{"formula": "loss of one Cl atom from adsorbed SiClF2 to the Co/Si-terminated CoSi(100) surface, leaving SiF2* and Cl*", "xc": "harmonic transition-state theory on r2SCAN+rVV10//rev-vdW-DF2", "remark": "the same calculation in rev-vdW-DF2 missed its lab check on barriers; the slab's lower magnetic state isn't used", "log10 of the forward rate coefficient in s⁻¹ at 200 °C": 11.7, "log10 of the forward rate coefficient in s⁻¹ at 300 °C": 12.0, "log10 of the forward rate coefficient in s⁻¹ at 400 °C": 12.1, "log10 of the reverse rate coefficient in s⁻¹ per surface site at 300 °C, for unit coverages of the reacting species": 12.8}
{"formula": "free-standing (111) slab of monoclinic (P21/c) Hf0.5Zr0.5O2 with 5 cation layers", "case": "Hf and Zr in alternate planes, 1×2 cell, bare", "xc": "r2SCAN+rVV10", "remark": "not checked against measurements; the k-mesh can miss a band edge", "ionization energy averaged over both surfaces [eV]": 7.12, "electron affinity χ (two-surface average) [eV]": 2.87, "calculated E_g (counting any surface states) [eV]": 4.26}